First-principles data

When aqueous OH⁻ cleavage of the B-N bond of the B(NH2)2-NHB(NH2)2 cluster, a model of boron nitride (3 additional explicit H₂O, etchant at 1 mol L⁻¹, associative reaction path) is calculated with ωB97M-V/SMD//B3LYP-D4 (remark: this method missed its lab check), the gas-phase electronic part of the Gibbs energy barrier at 25 °C is 28.7 kJ/mol, the continuum solvation part of the Gibbs energy barrier at 25 °C is -8.7 kJ/mol, the zero-point part of the Gibbs energy barrier at 25 °C is 17.1 kJ/mol, the thermal enthalpy part of the Gibbs energy barrier at 25 °C is -6.0 kJ/mol and the entropic (-TΔS) part of the Gibbs energy barrier at 25 °C is 66.0 kJ/mol. When the aqueous cleavage of the Si-H bond of Si(SiH3)3-H (a cluster model of silicon) by water (6 further explicit waters, in pure water, direct path with no adduct) is calculated with ωB97M-V/SMD//B3LYP-D4 (remark: this method missed its lab check), the gas-phase electronic part of the Gibbs energy barrier at 25 °C is 141.1 kJ/mol, the continuum solvation part of the Gibbs energy barrier at 25 °C is -39.6 kJ/mol, the zero-point part of the Gibbs energy barrier at 25 °C is -9.0 kJ/mol, the thermal enthalpy part of the Gibbs energy barrier at 25 °C is -1.1 kJ/mol and the entropic (-TΔS) part of the Gibbs energy barrier at 25 °C is 50.3 kJ/mol.